Computed values

At the DFT-r2SCAN level, LaHf2Zn9 (R-3m) shows a d ln M/d ln V of 0.26 and a modulus of hydrostatic compression of 101 GPa.